Simulation summary

NbTiSi4 (space group C2/m, monoclinic), +0.75% isotropic strain within the (001) plane; rSCAN; DOS within ~0.4 eV of EF: 0.383 states/eV per atom
Cd4SSe2Te (space group P3m1, trigonal), -0.5% isotropic strain within the (0001) plane; DFT (r2SCAN); a: 4.350 Å; lattice constant c: 14.33 Å; mass density: 5.425 g/cc; average distance from each atom to its closest neighbor: 2.638 Å; minimum first-shell coordination distance d_min of Te: 2.769 Å; d_max from Te to its first coordination shell: 2.833 Å
CrGa4 (space group Immm, orthorhombic), at the lattice parameters of MoGa4; DFT-PBE; spin polarisation in the vicinity of the Fermi level: 11.60 %
thallium carbonate (Tl2CO3) (space group C2/m, monoclinic), (010) plane strained biaxially by +4.5%, remaining dimensions unchanged; DFT-PBEsol (remark: doubtful); me*: 0.55 mₑ